URh5Zn2 [No. 139] by r2SCAN → occupation n_6d per U atom 3.2, EF-referenced center of mass of the occupied U 6d partial DOS -3.52 eV, occupation n_5f per U atom 2.8, EF-referenced center of mass of the occupied U 5f partial DOS -1.94 eV, occupation n_4d per Rh atom 8.3, EF-referenced center of mass of the occupied Rh 4d partial DOS -2.76 eV